Calculated properties

Calculations on monoclinic BaMgPO4F in C2/c with SevenNet-0+D3(BJ) (machine-learned potential) (remark: without LO-TO splitting) yield a highest Γ-point phonon frequency of 993 cm-1. Calculations on rhombohedral perovskite lanthanum aluminate (+1.6% uniaxial strain along [0001], other dimensions held) with HISS yield a calculated lowest direct band-gap energy E_dir of 6.137 eV. Experimentally, unstrained LaAlO3 (perovskite, R-3c) has a band gap of 5.6 eV. With BLYP, we obtain for tetragonal CaHgF4 in P4/mmm a C33 of 164.2 GPa, a C44 of 21.28 GPa, a Poisson's ratio (Voigt–Reuss–Hill average) of 0.362, a polycrystalline longitudinal elastic wave velocity vl of 4.702 km/s, an aggregate shear-wave velocity VS of 2.184 km/s and a ΘD (elastic) of 300.2 K. Calculations on monoclinic GaAlB2N4 in Pm (+3% biaxial strain in the (010) plane) with DFT-LDA yield a calculated bandgap energy of 3.28 eV. Calculations on Mg5S2Se2Te in R3m with r2SCAN meta-GGA yield an average volume per atom of 26.1 Å3/atom. With GGA-PBEsol, we obtain for trigonal RbCdLaF6 in P312 an E_form of -3.10 eV/atom. Calculations on In2Ga2As3Sb in P3m1 (+1% biaxial strain in the (0001) plane) with GFN1-xTB (tight binding) yield an average volume per atom of 26.9 Å3/atom. With r2SCAN meta-GGA, we obtain for triclinic K2SeSO5 in P1 an average volume per atom of 18.6 Å3/atom. With HSE06 hybrid DFT, we obtain for triclinic ZnCdAlGa3O8 in P-1 a calculated bandgap energy of 3.01 eV. Calculations on tetragonal RuAuSn4 in P4/mmm with GGA-PBEsol (remark: without LO-TO splitting) yield a highest Γ-point phonon frequency of 183 cm-1. With r2SCAN meta-GGA, we obtain for rhombohedral W3Mo in R-3m a mass density of 16.97 g/cm^3, an average distance from each atom to its closest neighbor of 2.740 Å, a lattice parameter along the a axis of 4.474 Å, a c-axis lattice parameter of 10.96 Å and a mean bond length between the Mo site and its 8 nearest neighbours of 2.740 Å. Calculations on hexagonal HfVCS in P-6m2 (on the lattice of HfNbCS) with GGA-PBEsol yield an ab-plane electron-phonon resistivity at 300 K of 75.06 uOhm cm, a c-axis electron-phonon resistivity at 300 K of 148.8 uOhm cm, an electron-phonon coupling strength λ of 1.000 and an electron MFP at 300 K of 1.737 nm. Calculations on Sr3VPO8 in R3m with GGA-PBEsol yield a ΘD (elastic) of 409.0 K. With DFT-LDA, we obtain for orthorhombic V3MoSi2 in Fmm2 (on the lattice of Ta3MoSi2) a calculated bandgap energy of 0.00 eV. With r2SCAN meta-GGA, we obtain for trigonal Ta3NbN2 in P3m1 an average volume per atom of 13.4 Å3/atom. Calculations on orthorhombic Ta2AlCo5 in C222 with PBEsol+DMFT yield a largest long-lived d-shell local moment in the paramagnetic state of 0.536 μ_B, a maximum equal-time d-shell moment of 1.523 μ_B and a quasiparticle mass renormalization of 1.609. With GW (G0W0 from PBE), we obtain for half-Heusler TiPtGe in F-43m (+1.6% biaxial strain in the (001) plane) a calculated bandgap energy of 1.16 eV. With TASK, we obtain for orthorhombic Ag2HgSiSe4 in Pmn21 (on the lattice of Ag2HgSiS4) a calculated bandgap energy of 1.23 eV. Calculations on rhombohedral SrAg4Sb2 in R-3m with r2SCAN meta-GGA (remark: without LO-TO splitting) yield a highest Γ-point phonon frequency of 140 cm-1. Calculations on tetragonal SnSi2 in I41/amd (-0.8% biaxial strain in the (110) plane) with PBEsol0 yield a calculated lowest direct band-gap energy E_dir of 1.118 eV. With GGA-PBEsol, we obtain for tetragonal BeZnSn2As4 in I-4 (on the lattice of BeCdSn2As4) a calculated bandgap energy of 0.17 eV. With GGA-PBEsol, we obtain for tetragonal Co3Zn in P4/mmm a mean density of states in a window of roughly ±0.2 eV centred on EF of 1.152 states/eV per atom, an average Fermi velocity of 2.586 10⁵ m/s, a spin polarization around the Fermi energy of -66.76 %, a Hill-averaged shear modulus GH of 85.42 GPa, a polycrystalline Young's modulus (Hill) of 223.7 GPa and a C11 of 317.4 GPa. Calculations on orthorhombic Hf2WPd in Cmmm with HISS yield an average volume per atom of 18.2 Å3/atom. With rVV10, we obtain for rhombohedral Mg2Cd3S2Se3 in R3m a reciprocal of the direction-averaged inverse hole effective mass of 0.292 m_0. With GGA-PBEsol, we obtain for cubic CuNiCo4 in F-43m (on the lattice of TiNiCo4) a lowest Γ-point phonon frequency excluding acoustic modes (imaginary reported as negative) of 59.31 cm-1. With vdW-DF3-opt2, we obtain for orthorhombic Ga2PSb in Pmn21 an E_form of -0.19 eV/atom. Calculations on rhombohedral NaRuF6 in R-3 (-0.5% biaxial strain in the (0001) plane) with HSE06 hybrid DFT (remark: doubtful: it relaxed to a cell whose proportions differ from the given one's by over 8%) yield an average volume per atom of 17.3 Å3/atom. With HISS, we obtain for tetragonal ZnPbP2 in I-42d (+2% biaxial strain in the (001) plane) a calculated bandgap energy of 0.81 eV. With HSE06 hybrid DFT, we obtain for NbRh in P4/mmm a mean density of states in a window of roughly ±0.2 eV centred on EF of 0.686 states/eV per atom and an average Fermi velocity of 7.193 10⁵ m/s. Calculations on Ti2MoC2Si in P63mc with r2SCAN meta-GGA yield an E_form of -0.75 eV/atom. Calculations on tetragonal BaTiN2 in I-42d with SOGGA yield an electron effective mass m* of 1.44 m_0. With GGA-PBEsol, we obtain for Mn2RuC6As6 in P-31m a lowest Γ-point phonon frequency excluding acoustic modes (imaginary reported as negative) of 14.11 cm-1.